First-principles data

Q: What does DFT-PBE give for Ga$_{5}$AlSb$_{2}$As$_{4}$ (P1, no. 1)?
A: The formation energy is -0.28 eV/atom.

Q: What does MACE-MPA-0 (machine-learned potential) give for CoNi2Si3Ge3 (Imm2)?
A: The formation energy is -0.25 eV/atom.

Task: estimate the DFT (LDA) result for ScGe$_{2}$SbS$_{5}$ (P3m1, no. 156) (remark: doubtful: it includes the strain energy of another functional's geometry).
Answer: formation energy -0.80 eV/atom

Q: What does DFT-r2SCAN give for ordered MgS$_{0.5}$Se$_{0.5}$ (R-3m, no. 166) (remark: doubtful: it includes the strain energy of another functional's geometry)?
A: The formation energy is -1.56 eV/atom.